DFT results

According to DFT (LDA), GeSi4C5 [I-4] (remark: doubtful) has an electron effective mass of 0.29 mₑ.